PET-OMat-S (machine-learned potential) run on Sc2IrCo (P4/mmm, no. 123) finished: elastic stiffness constant C44 = 70.62 GPa, ν (Hill average) = 0.295, polycrystalline P-wave velocity = 5.075 km s⁻¹, isotropic aggregate VS = 2.739 km s⁻¹, elastic Debye temperature θD = 360.0 K
PBEsol0 run on LuAlCl6 (C2, no. 5) finished: calculated Eg (direct) = 6.901 eV
MACE-MPA-0 (machine-learned potential) run on In7NAs6 (R3m, no. 160), -1.6% (0001) biaxial strain finished: E(ε) − E(0) = 4.854 meV atom⁻¹, average in-plane stress (σxx + σyy)/2 (tensile > 0) = -1.791 GPa
r2SCAN run on Mn2PtPdNi2 (P4/mmm) finished: DOS within ~0.2 eV of EF = 0.558 states/eV per atom, spin polarisation in the vicinity of the Fermi level = -44.01 %, largest local spin magnetic moment μ_spin = 3.963 Bohr magnetons, atomic orbital magnetic moment (most magnetic element) = 0.010 Bohr magnetons
r2SCAN run on NbMo3CN3 (P3m1, no. 156) finished: DOS within ~0.2 eV of EF = 0.322 states/eV per atom
PBEsol run on LaY2Co2B2C3 (I4/mmm, no. 139) finished: DOS within ~0.2 eV of EF = 0.706 states/eV per atom, spin polarisation in the vicinity of the Fermi level = -38.13 %, largest local spin magnetic moment μ_spin = 0.465 Bohr magnetons
r2SCAN run on Sc2C (P-3m1), -1.5% biaxial strain in the (0001) plane finished: a-axis lattice constant = 3.273 Å, lattice parameter c = 5.677 Å, density = 3.214 g/cm³, mean NN distance = 2.261 Å, minimum distance from Sc to its nearest neighbors = 2.261 Å, distance from scandium to the furthest atom in its first coordination sphere = 2.261 Å
PBEsol run on Fe2YO (Imma, no. 74), -1.5% strain along the [010] axis, no transverse cell relaxation finished: calculated band-gap energy = 0.00 eV
HSE06 run on MnFe3Ni8 (Fmmm, no. 69), +3% shear deformation between [001] and [010] finished: net spin moment = 1.60 Bohr magnetons per atom
PBEsol run on Sn5C4O (Immm, no. 71), +1.5% (001) biaxial strain finished: calculated band-gap energy = 0.00 eV
SG4 run on LaGa2 (P6/mmm, no. 191), [1-100] axis strained uniaxially by +2% (remark: without LO-TO splitting) finished: highest optical phonon frequency at Γ = 243 cm^-1
r2SCAN run on Zr5In2Sn (I4/mmm, no. 139) finished: DOS within ~0.2 eV of EF = 0.803 states/eV per atom
r2SCAN run on V2IrRh (Cmmm) finished: distance from iridium to the furthest atom in its first coordination sphere = 2.916 Å
HSE06+D3 run on HgO (P3221), +2% uniaxial strain along [11-20] (remark: doubtful) finished: direction-averaged hole mass mh (harmonic mean) = 1.607 m0
PBEsol run on L12 FePd3 (Pm-3m, no. 221), spin-restricted finished: volume = 13.5 Å³/atom
MACE-MPA-0 (machine-learned potential) run on Mg7S2Te5 (R3m, no. 160) finished: elastic stiffness constant C44 = 11.71 GPa, ν (Hill average) = 0.349, polycrystalline P-wave velocity = 4.338 km s⁻¹, isotropic aggregate VS = 2.088 km s⁻¹, elastic Debye temperature θD = 222.4 K